We ran r²SCAN, from the optical spectrum on orthorhombic CMn3 (Pnma, no. 62) and found that its plasma energy of the free electrons is 2.38 eV. We ran PBEsol, from the optical spectrum on monoclinic Ge3Ni5 (C2/c, no. 15) (wavelength: 250, thickness: 10) and found that its plasma energy of the free electrons is 3.50 eV. When hexagonal CrGeNb (P-62m, no. 189) is calculated with r²SCAN+rVV10, from the optical spectrum, the plasma energy of the free electrons is 1.96 eV. When cubic AgCoTb4 (F-43m, no. 216) is calculated with r²SCAN, from the optical spectrum, the plasma energy of the free electrons is 1.22 eV. We ran r²SCAN, from the optical spectrum on orthorhombic Au3BiSr2 (Fmmm, no. 69) and found that its plasma energy of the free electrons is 3.12 eV. We ran r²SCAN, from the optical spectrum on rhombohedral MgN4Ti3 (R-3m, no. 166) and found that its plasma energy of the free electrons is 3.73 eV. We ran r²SCAN, from the optical spectrum on rhombohedral Cl2Pm2S (R-3m, no. 166) and found that its plasma energy of the free electrons is 3.36 eV. When trigonal Fe2Ga3Mn4 (P-3m1, no. 164) is calculated with r²SCAN, from the optical spectrum, the plasma energy of the free electrons is 5.50 eV.